| crystal | space group | system | method | remark | result |
|---|---|---|---|---|---|
| amorphous InGaZnO4 (cooled at 3 K/ps) | - | O atom (neighbours Ga at 1.87 Å (which has 4 O), Zn at 1.99 Å (4 O), In at 2.04 Å (5 O)), defect-free, quenched sample 2 | HSE06 ΔSCF on r²SCAN geometries | not checked against measurements; a learned potential made the glass | O 1s core-level shift (CLS) from the mean O binding energy in the pristine film 0.19 eV |
| hexagonal TaSi$_{2}$ | P6$_{2}$22 | Ni-for-Ta substitution | RPBE on r²SCAN geometries | not checked against measurements | heat of solution of nickel (references: bulk Ni and bulk Ta) 2.08 eV |